Task: estimate the r2SCAN meta-GGA result for B on Si's site next to Ge on Si's site in α-quartz SiO2 (P3221) (charge -1).
Answer: Bader charge of O (one atom 4.3 Å from the defect's centre) -1.63 e and Bader charge of Si (one atom 4.4 Å from the defect's centre) 3.25 e